Simulation summary

Task: estimate the r2SCAN result for DyGa4Ni in Cmcm, orthorhombic.
Answer: bulk modulus B 100 GPa

Task: estimate the r2SCAN result for CaMgO2 in Pnma, orthorhombic.
Answer: bulk modulus B 127 GPa

Task: estimate the r2SCAN result for Pt3SiY in I4mm, tetragonal.
Answer: bulk modulus B 180 GPa

Task: estimate the r2SCAN+rVV10 result for La2PtAs in Cmcm.
Answer: bulk modulus B 78 GPa